Relaxed structures from a DFT study of Sb on As's site at the As core of the Lomer edge dislocation in GaAs (F-43m)

They can include metastable forms and reference structures, such as a clean host or a free molecule. Learned potentials proposed many of the starting structures, and made any amorphous part.

The defect in the dipole's cell (As279Ga280Sb), relaxed in r2SCAN:
560
Lattice="19.9079 -20.1493 -2.0116 19.9108 20.1493 1.9971 0 0 16.0337" pbc="T T T"
Ga 19.95 -18.004 -0.007
As 22.043 -16.567 -0.008
As 18.075 -16.51 -0.007
Ga 24.428 -12.288 -0.009
Ga 20.438 -12.25 -0.008
Ga 16.543 -12.141 -0.006
Ga 12.63 -11.977 -0.005
As 26.506 -10.89 -0.01
As 18.53 -10.754 -0.006
As 22.451 -10.814 -0.009
As 10.615 -10.672 -0.004
As 14.637 -10.677 -0.006
Ga 8.634 -6.675 -0.003
Ga 12.596 -6.674 -0.005
Ga 16.492 -6.564 -0.006
Ga 20.355 -6.477 -0.008
Ga 24.348 -6.47 -0.009
Ga 28.364 -6.451 -0.009
Ga 32.683 -6.451 -0.01
As 10.615 -5.36 -0.004
As 6.731 -5.223 -0.003
As 14.5 -5.223 -0.005
As 18.347 -5.036 -0.007
As 22.299 -5.026 -0.008
As 26.317 -4.979 -0.011
As 34.732 -4.98 -0.012
Sb 30.524 -4.85 -0.011
Ga 9.399 -1.237 -0.004
Ga 11.833 -1.238 -0.003
Ga 5.554 -0.822 -0.001
Ga 15.677 -0.822 -0.006
Ga 1.542 -0.742 0
Ga 19.69 -0.742 -0.007
Ga 23.726 -0.697 -0.009
Ga 37.325 -0.698 -0.013
Ga 27.818 -0.612 -0.01
Ga 33.233 -0.611 -0.011
As 19.557 -19.404 1.998
Ga 18.292 -15.094 1.997
Ga 22.256 -15.143 1.996
As 20.328 -13.672 1.997
As 24.344 -13.741 1.996
As 16.476 -13.518 1.999
Ga 18.527 -9.361 1.998
Ga 22.449 -9.369 1.996
Ga 26.487 -9.413 2.005
Ga 10.615 -9.33 2
Ga 14.625 -9.332 1.999
As 8.607 -8.016 2.001
As 12.623 -8.015 1.999
As 16.576 -7.932 1.998
As 20.466 -7.9 1.996
As 24.458 -7.933 1.995
As 28.491 -7.902 2.01
Ga 10.615 -4.029 2.001
Ga 6.846 -3.863 2.001
Ga 14.385 -3.863 2
Ga 18.157 -3.624 1.997
Ga 22.126 -3.595 1.997
Ga 26.217 -3.521 1.998
Ga 34.835 -3.522 1.996
As 8.792 -2.511 2
As 12.439 -2.512 2.001
As 5.122 -2.213 2.003
As 16.108 -2.213 1.998
As 20.045 -2.147 1.997
As 24.055 -2.116 1.996
As 36.995 -2.116 1.992
As 28.206 -1.998 2.014
As 32.846 -1.997 2.012
Ga 8.183 1.909 2.002
Ga 13.049 1.909 1.999
Ga 4.053 2.097 2.004
Ga 17.179 2.098 1.997
Ga 21.191 2.146 1.996
Ga 25.126 2.21 1.995
Ga 35.926 2.211 1.99
Ga 28.793 2.685 1.996
Ga 32.258 2.684 1.995
As 10.616 3.105 2.001
As 6.239 3.466 2.002
As 14.992 3.466 1.999
As 19.097 3.583 1.998
As 23.066 3.639 1.997
As 26.77 3.934 1.995
As 34.281 3.934 1.993
As 30.526 4.282 1.994
Ga 8.597 7.714 2.001
Ga 12.637 7.714 2
Ga 16.714 7.861 1.999
Ga 20.704 7.899 1.997
Ga 24.598 8.008 1.995
Ga 28.511 8.172 1.994
As 10.617 9.236 2.001
As 14.635 9.259 1.999
As 18.691 9.335 1.998
As 22.611 9.395 1.996
As 26.504 9.471 1.995
Ga 24.65 13.586 1.995
Ga 16.794 13.679 1.999
Ga 20.786 13.673 1.997
As 18.842 15.123 1.998
As 22.795 15.113 1.997
Ga 30.527 -3.263 2.092
Ga 19.951 -18.003 4.002
As 22.044 -16.566 4.001
As 18.077 -16.507 4.002
Ga 24.425 -12.291 4.003
Ga 20.438 -12.249 4.001
Ga 16.544 -12.141 4.003
Ga 12.631 -11.975 4.004
As 26.503 -10.897 4.006
As 18.53 -10.754 4.002
As 22.451 -10.814 4
As 10.615 -10.672 4.005
As 14.638 -10.676 4.003
Ga 8.633 -6.674 4.005
Ga 12.597 -6.673 4.004
Ga 16.497 -6.564 4.003
Ga 20.365 -6.476 4
Ga 24.374 -6.471 3.998
Ga 28.465 -6.375 3.999
Ga 32.585 -6.375 3.999
As 10.615 -5.361 4.005
As 6.728 -5.223 4.005
As 14.503 -5.224 4.004
As 18.353 -5.037 4.001
As 22.316 -5.028 4
As 26.353 -4.976 4.001
As 34.697 -4.976 3.999
As 30.525 -4.842 4.022
Ga 9.399 -1.237 4.005
Ga 11.833 -1.238 4.005
Ga 5.554 -0.822 4.008
Ga 15.676 -0.822 4.003
Ga 1.543 -0.742 4.009
Ga 19.688 -0.742 4.002
Ga 23.723 -0.697 4.001
Ga 37.329 -0.696 3.996
Ga 27.796 -0.602 4.011
Ga 33.255 -0.601 4.009
As 7.75 0.529 4.007
As 13.481 0.529 4.003
As 3.678 0.694 4.009
As 17.553 0.695 4.002
As 21.582 0.745 4.001
As 25.61 0.828 4.005
As 35.442 0.829 4
As 29.281 1.348 4.001
As 31.769 1.348 3.999
Ga 10.616 4.631 4.005
Ga 6.401 4.908 4.007
Ga 14.832 4.908 4.004
Ga 18.885 5.006 4.002
Ga 22.85 5.055 4.001
Ga 26.68 5.308 3.999
Ga 34.372 5.307 3.997
Ga 30.526 5.581 3.999
As 8.58 6.21 4.006
As 12.652 6.21 4.005
As 16.797 6.408 4.003
As 20.813 6.477 4.001
As 24.665 6.631 4
As 28.516 6.839 3.999
As 32.536 6.839 3.997
Ga 10.617 10.739 4.003
Ga 14.655 10.737 4.015
Ga 18.692 10.78 4.003
Ga 22.615 10.789 4
Ga 26.516 10.817 3.999
As 12.651 12.247 4.02
As 16.684 12.216 4.003
As 20.675 12.249 4.001
As 24.565 12.217 3.999
Ga 22.985 16.525 4.001
Ga 19.016 16.554 4.003
As 21.096 18.002 4.002
As 19.555 -19.404 6.006
Ga 18.293 -15.091 6.006
Ga 22.256 -15.144 6.006
As 20.329 -13.671 6.005
As 24.343 -13.742 6.006
As 16.476 -13.517 6.007
Ga 18.529 -9.36 6.006
Ga 22.453 -9.368 6.004
Ga 26.498 -9.396 6.003
Ga 10.615 -9.33 6.009
Ga 14.626 -9.331 6.007
As 8.606 -8.016 6.01
As 12.624 -8.015 6.008
As 16.578 -7.932 6.007
As 20.47 -7.9 6.005
As 24.463 -7.93 6.003
As 28.511 -7.877 6.002
Ga 10.615 -4.029 6.009
Ga 6.845 -3.863 6.01
Ga 14.386 -3.863 6.008
Ga 18.159 -3.625 6.005
Ga 22.129 -3.596 6.004
Ga 26.22 -3.517 6.004
Ga 34.832 -3.518 6.002
Ga 30.526 -3.359 6.017
As 8.791 -2.511 6.009
As 12.44 -2.513 6.009
As 5.121 -2.214 6.011
As 16.11 -2.214 6.006
As 20.047 -2.148 6.005
As 24.056 -2.117 6.004
As 36.994 -2.116 5.999
As 28.219 -2.018 6.004
As 32.832 -2.018 6.002
Ga 8.183 1.909 6.011
Ga 13.049 1.909 6.008
Ga 4.054 2.098 6.013
Ga 17.179 2.098 6.006
Ga 21.19 2.146 6.006
Ga 25.123 2.213 6.009
Ga 35.929 2.214 6.003
Ga 28.793 2.686 6.003
Ga 32.258 2.686 6.002
As 10.616 3.105 6.009
As 6.24 3.466 6.011
As 14.992 3.466 6.008
As 19.097 3.583 6.007
As 23.064 3.641 6.007
As 26.769 3.935 6.004
As 34.282 3.935 6.001
As 30.526 4.283 6.003
Ga 8.599 7.714 6.011
Ga 12.634 7.713 6.01
Ga 16.716 7.858 6.01
Ga 20.704 7.899 6.006
Ga 24.597 8.008 6.004
Ga 28.511 8.173 6.003
As 10.617 9.239 6.01
As 14.638 9.253 6.015
As 18.69 9.335 6.007
As 22.611 9.396 6.004
As 26.503 9.472 6.003
Ga 24.645 13.586 6.003
Ga 16.769 13.678 6.007
Ga 20.776 13.673 6.005
As 18.826 15.122 6.006
As 22.788 15.112 6.005
Ga 19.95 -18.004 8.009
As 22.043 -16.568 8.009
As 18.077 -16.508 8.008
Ga 24.43 -12.286 8.008
Ga 20.44 -12.249 8.01
Ga 16.544 -12.14 8.011
Ga 12.631 -11.975 8.012
As 26.51 -10.886 8.007
As 18.531 -10.753 8.011
As 22.453 -10.813 8.008
As 10.615 -10.672 8.013
As 14.638 -10.676 8.012
Ga 8.633 -6.674 8.014
Ga 12.597 -6.673 8.012
Ga 16.497 -6.564 8.011
Ga 20.367 -6.476 8.009
Ga 24.377 -6.469 8.007
Ga 28.467 -6.379 8.006
Ga 32.583 -6.38 8.005
As 10.615 -5.361 8.013
As 6.728 -5.223 8.014
As 14.503 -5.224 8.012
As 18.354 -5.037 8.01
As 22.317 -5.028 8.009
As 26.356 -4.975 8.007
As 34.694 -4.975 8.005
As 30.525 -4.856 8.006
Ga 9.399 -1.238 8.013
Ga 11.833 -1.239 8.013
Ga 5.554 -0.823 8.015
Ga 15.677 -0.822 8.011
Ga 1.541 -0.743 8.016
Ga 19.69 -0.743 8.01
Ga 23.726 -0.697 8.008
Ga 37.325 -0.697 8.003
Ga 27.814 -0.617 8.006
Ga 33.237 -0.617 8.004
As 7.75 0.528 8.015
As 13.481 0.528 8.011
As 3.677 0.694 8.016
As 17.554 0.694 8.01
As 21.585 0.745 8.009
As 25.619 0.821 8.009
As 35.433 0.822 8.003
As 29.281 1.346 8.006
As 31.769 1.346 8.005
Ga 10.616 4.63 8.014
Ga 6.402 4.908 8.016
Ga 14.831 4.907 8.012
Ga 18.885 5.006 8.011
Ga 22.848 5.057 8.009
Ga 26.68 5.309 8.007
Ga 34.372 5.309 8.005
Ga 30.526 5.584 8.006
As 8.581 6.21 8.015
As 12.651 6.21 8.014
As 16.797 6.407 8.014
As 20.812 6.478 8.01
As 24.664 6.632 8.008
As 28.515 6.841 8.007
As 32.536 6.841 8.005
Ga 10.617 10.746 8.013
Ga 14.644 10.753 8.013
Ga 18.689 10.781 8.011
Ga 22.612 10.79 8.009
Ga 26.515 10.817 8.008
As 16.679 12.219 8.012
As 20.671 12.249 8.01
As 24.564 12.217 8.008
As 12.631 12.272 8.012
Ga 22.983 16.524 8.009
Ga 19.014 16.554 8.011
As 21.095 18.001 8.009
As 19.557 -19.404 10.014
Ga 18.292 -15.094 10.014
Ga 22.255 -15.144 10.012
As 20.328 -13.673 10.013
As 24.343 -13.742 10.01
As 16.476 -13.518 10.015
Ga 18.529 -9.36 10.015
Ga 22.453 -9.367 10.012
Ga 26.499 -9.396 10.011
Ga 10.615 -9.33 10.017
Ga 14.626 -9.331 10.016
As 8.606 -8.015 10.018
As 12.624 -8.015 10.016
As 16.578 -7.932 10.016
As 20.47 -7.9 10.014
As 24.463 -7.93 10.011
As 28.511 -7.876 10.011
Ga 10.615 -4.029 10.017
Ga 6.845 -3.863 10.018
Ga 14.386 -3.863 10.016
Ga 18.159 -3.625 10.014
Ga 22.129 -3.596 10.013
Ga 26.22 -3.517 10.009
Ga 34.831 -3.517 10.007
Ga 30.526 -3.359 9.993
As 8.791 -2.511 10.017
As 12.44 -2.513 10.017
As 5.121 -2.214 10.02
As 16.11 -2.214 10.015
As 20.047 -2.148 10.014
As 24.057 -2.117 10.012
As 36.994 -2.117 10.007
As 28.219 -2.017 10.01
As 32.832 -2.017 10.007
Ga 8.183 1.908 10.019
Ga 13.049 1.908 10.015
Ga 4.054 2.097 10.02
Ga 17.178 2.097 10.014
Ga 21.191 2.145 10.013
Ga 25.123 2.214 10.008
Ga 35.929 2.214 10.003
Ga 28.793 2.686 10.009
Ga 32.258 2.686 10.007
As 10.616 3.104 10.017
As 6.24 3.465 10.019
As 14.992 3.465 10.016
As 19.098 3.581 10.014
As 23.064 3.641 10.012
As 26.769 3.935 10.01
As 34.282 3.935 10.008
As 30.526 4.283 10.008
Ga 8.6 7.716 10.018
Ga 12.634 7.716 10.017
Ga 16.711 7.863 10.016
Ga 20.702 7.9 10.014
Ga 24.596 8.009 10.012
Ga 28.51 8.174 10.011
As 10.617 9.241 10.018
As 14.631 9.263 10.016
As 18.688 9.336 10.015
As 22.61 9.396 10.013
As 26.503 9.472 10.012
Ga 24.645 13.586 10.012
Ga 16.766 13.68 10.016
Ga 20.775 13.673 10.014
As 18.824 15.122 10.015
As 22.787 15.112 10.013
Ga 19.95 -18.004 12.018
As 22.043 -16.567 12.017
As 18.075 -16.51 12.018
Ga 20.438 -12.25 12.017
Ga 24.426 -12.291 12.013
Ga 16.543 -12.141 12.019
Ga 12.63 -11.977 12.02
As 26.504 -10.896 12.008
As 18.53 -10.754 12.019
As 22.451 -10.814 12.016
As 10.615 -10.672 12.021
As 14.637 -10.677 12.02
Ga 8.633 -6.674 12.022
Ga 12.597 -6.673 12.02
Ga 16.497 -6.564 12.02
Ga 20.365 -6.476 12.018
Ga 24.374 -6.471 12.016
Ga 28.465 -6.374 12.014
Ga 32.585 -6.375 12.013
As 10.615 -5.361 12.021
As 6.728 -5.223 12.022
As 14.503 -5.224 12.021
As 18.353 -5.037 12.018
As 22.316 -5.027 12.017
As 26.353 -4.976 12.012
As 34.697 -4.976 12.011
As 30.525 -4.842 11.989
Ga 9.399 -1.238 12.021
Ga 11.833 -1.238 12.021
Ga 5.554 -0.822 12.024
Ga 15.676 -0.822 12.019
Ga 1.543 -0.742 12.024
Ga 19.688 -0.742 12.017
Ga 23.722 -0.697 12.015
Ga 37.329 -0.697 12.011
Ga 27.795 -0.601 12.003
Ga 33.257 -0.6 12
As 7.75 0.529 12.023
As 13.48 0.529 12.02
As 3.678 0.694 12.025
As 17.552 0.694 12.018
As 21.582 0.745 12.017
As 25.609 0.828 12.012
As 35.443 0.829 12.006
As 29.281 1.347 12.012
As 31.77 1.348 12.01
Ga 10.616 4.63 12.021
Ga 6.401 4.908 12.023
Ga 14.831 4.907 12.019
Ga 18.886 5.005 12.018
Ga 22.85 5.055 12.017
Ga 26.68 5.307 12.015
Ga 34.372 5.308 12.012
Ga 30.526 5.581 12.013
As 8.581 6.21 12.021
As 12.651 6.21 12.02
As 16.797 6.407 12.018
As 20.813 6.476 12.018
As 24.665 6.631 12.016
As 28.516 6.839 12.015
As 32.536 6.839 12.013
Ga 10.617 10.746 12.022
Ga 14.643 10.753 12.02
Ga 18.689 10.781 12.02
Ga 22.612 10.79 12.017
Ga 26.515 10.817 12.017
As 16.679 12.219 12.02
As 20.671 12.25 12.018
As 24.564 12.217 12.016
As 12.631 12.273 12.022
Ga 22.983 16.524 12.018
Ga 19.014 16.553 12.019
As 21.095 18.001 12.018
Ga 30.527 -3.26 13.917
As 19.555 -19.404 14.022
Ga 18.291 -15.094 14.022
Ga 22.256 -15.143 14.021
As 20.328 -13.673 14.022
As 24.343 -13.741 14.02
As 16.475 -13.518 14.024
Ga 18.527 -9.361 14.023
Ga 22.449 -9.369 14.02
Ga 26.487 -9.412 14.009
Ga 10.615 -9.331 14.025
Ga 14.625 -9.332 14.024
As 8.607 -8.016 14.026
As 12.623 -8.015 14.024
As 16.576 -7.933 14.024
As 20.466 -7.9 14.022
As 24.458 -7.932 14.02
As 28.491 -7.901 14.004
Ga 10.615 -4.028 14.026
Ga 6.846 -3.863 14.026
Ga 14.385 -3.863 14.025
Ga 18.157 -3.624 14.022
Ga 22.125 -3.595 14.02
Ga 26.217 -3.52 14.015
Ga 34.835 -3.521 14.013
As 8.792 -2.511 14.025
As 12.439 -2.512 14.026
As 5.122 -2.213 14.028
As 16.108 -2.213 14.023
As 20.045 -2.147 14.022
As 24.055 -2.116 14.02
As 36.995 -2.116 14.015
As 28.205 -1.997 13.999
As 32.847 -1.996 13.997
Ga 8.183 1.909 14.027
Ga 13.049 1.909 14.024
Ga 4.053 2.097 14.029
Ga 17.179 2.098 14.022
Ga 21.191 2.146 14.022
Ga 25.126 2.21 14.022
Ga 35.926 2.211 14.016
Ga 28.793 2.685 14.016
Ga 32.258 2.684 14.015
As 10.616 3.105 14.026
As 6.239 3.466 14.027
As 14.992 3.465 14.024
As 19.097 3.583 14.023
As 23.066 3.639 14.022
As 26.77 3.934 14.019
As 34.281 3.934 14.017
As 30.526 4.282 14.017
Ga 8.599 7.714 14.025
Ga 12.634 7.714 14.024
Ga 16.716 7.858 14.021
Ga 20.704 7.899 14.022
Ga 24.597 8.008 14.02
Ga 28.511 8.172 14.019
As 10.617 9.239 14.025
As 14.637 9.253 14.017
As 18.691 9.334 14.023
As 22.611 9.395 14.021
As 26.503 9.471 14.02
Ga 24.645 13.586 14.021
Ga 16.768 13.678 14.025
Ga 20.776 13.673 14.023
As 18.826 15.122 14.023
As 22.788 15.112 14.022
As 7.75 0.529 16.032
As 13.481 0.529 16.028
As 3.677 0.694 16.033
As 17.553 0.695 16.026
As 21.585 0.745 16.026
As 25.619 0.82 16.026
As 35.432 0.821 16.02
As 29.282 1.35 16.023
As 31.768 1.351 16.022
Ga 10.616 4.631 16.03
Ga 6.401 4.908 16.031
Ga 14.832 4.908 16.028
Ga 18.886 5.006 16.027
Ga 22.85 5.055 16.026
Ga 26.68 5.307 16.024
Ga 34.371 5.307 16.021
Ga 30.526 5.58 16.023
As 8.58 6.211 16.03
As 12.652 6.21 16.029
As 16.797 6.408 16.027
As 20.813 6.476 16.026
As 24.665 6.631 16.024
As 28.516 6.838 16.024
As 32.536 6.839 16.022
Ga 10.617 10.74 16.032
Ga 14.655 10.737 16.018
Ga 18.693 10.78 16.027
Ga 22.615 10.789 16.025
Ga 26.516 10.817 16.024
As 12.651 12.248 16.015
As 16.684 12.216 16.028
As 20.675 12.249 16.027
As 24.566 12.217 16.025
Ga 22.985 16.525 16.026
Ga 19.016 16.554 16.026
As 21.096 18.002 16.026
